1. clean W(110), reaction MoOCl4 → MoOCl3* + Cl* at a full inhibitor layer of 3-hexyne (bound by hexyne → C6H9* + ½ H2; 3.4 per nm²), supercell area 1.48 nm², p_gas = 10 Pa: transition-state theory on r2SCAN+rVV10 (remark: not checked against measurements; a product has no bond to the surface, and might desorb; each molecule is taken to wait as the bound ion; its electronic state is in doubt; the adsorbed precursor is ionized, so this holds only at about one per cell; the product can fall back, so it assumes a further step that takes 1 s; with estimated vibrations) log10 of the site-normalised net rate (s⁻¹) at 250 °C, parallel reactions not considered -3.0, log10 of the site-normalised net rate (s⁻¹) at 400 °C, parallel reactions not considered -3.2, log10 of the site-normalised net rate (s⁻¹) at 550 °C, parallel reactions not considered -5.1
2. H-covered Si(100)-p(2×1) with all dimers doubly occupied (one H per dimer Si), C atom (in CH3In; bonded to 3 H and In) of reacted InMe3 (split into CH3In (on Si) and 2 × CH3 (on Si)), surface coverage 0.85 nm⁻²: PBEsol ΔSCF on r2SCAN+rVV10 geometries (remark: its lab check passed, but had no case like this; other products may be lower) BE(C 1s) relative to E_vac of the surface prior to adsorption (single-line experimental calibration) 288.37 eV
3. OH-terminated amorphous Al2O3 (7.2 OH nm⁻²), reaction [C2F3O2]* + MoO2Cl2 → Cl* + [C2F3O2]MoO2Cl* at a full inhibitor layer of CF3COOH (bound by CF3COOH + OH* → C2O2F3* + H2O; 3.6 per nm²), less one molecule per cell,, supercell area 1.11 nm², p_gas = 10 Pa: transition-state theory on optB88-vdW//r2SCAN+rVV10 (remark: not checked against measurements; one patch of a glass that a learned potential made; the slab has a lower form; with estimated vibrations) log10 of the rate constant from the adsorbed state in s⁻¹ at 400 °C 0.7
4. α-tantalum metal, structure optimized with r2SCAN: r²SCAN vF (Fermi-surface average) 6.93 ×10⁵ m/s